Simulation summary

Crystal & Symmetry & Functional & Result \\
\hline
tetragonal Ni₆SbSi & #123 & r²SCAN+rVV10 & density of states within about 0.2 eV of the Fermi level 0.524 states/eV per atom \\
ZrTiNi2Cu2In2 & P-4m2 & PBEsol & density of states within about 0.2 eV of the Fermi level 0.488 states/eV per atom; shear modulus (Hill average) 56.00 GPa; Young's modulus (Hill average) 149.3 GPa; elastic constant C11 242.9 GPa; elastic constant C12 74.72 GPa; elastic constant C13 128.1 GPa \\
tetragonal Ag₂CuSbTe₄ & #121 & r²SCAN+rVV10 & density of states within about 0.2 eV of the Fermi level 0.344 states/eV per atom \\
tetragonal Mo₂Nb₃ & #139 & PBEsol & density of states within about 0.2 eV of the Fermi level 0.738 states/eV per atom; shear modulus (Hill average) 76.59 GPa; Young's modulus (Hill average) 206.0 GPa; elastic constant C11 391.3 GPa; elastic constant C12 135.4 GPa; elastic constant C13 140.4 GPa \\